First-principles data

HfV2O6 in Pbcn, no. 60 was studied in r2SCANh, where its calculated smallest direct gap equals 1.47 eV, its calculated SOC-corrected band gap equals 1.47 eV, its ρ equals 6.86 g cm⁻³ and its energy relative to the most stable decomposition products equals 14 meV/atom. SrNb6O16 in Amm2, no. 38 (gap: HSE06) was studied in the Bethe-Salpeter equation (on r2SCAN's bands), where its Eb^BSE (lowest singlet exciton) equals 0.294 eV. Within DFT-r2SCAN, tetragonal SBT (remark: no self-trapped carrier was found) is found to have a self-trapping energy EST for electrons of 0.00 eV and a small electron polaron binding energy on a metal or metalloid site of 0.00 eV. Within DFT-r2SCAN, Li2IrGa in F-43m is found to have a calculated energy gap of 0.0 eV. Ca7Ga3N2 in Cmmm was studied in DFT-r2SCAN, where its bulk modulus K equals 49 GPa. Fe2Pt3Al in Cmmm, no. 65 was studied in DFT-r2SCAN, where its ρ equals 14.25 g cm⁻³, its energy relative to the most stable decomposition products equals 27 meV/atom, its cohesive energy equals 5.56 eV per atom and its DOS at the Fermi level equals 0.43 per eV per atom. LiLaBi3 in Pbcm, no. 57 was studied in r2SCAN+rVV10, where its V/N equals 29 Å^3/atom. Within DFT-r2SCAN, Na2MnSe2 in Ibam, no. 72 (elements: metals) is found to have a minimum swap energy ΔE_swap over pairs of unlike atoms of 1.62 eV.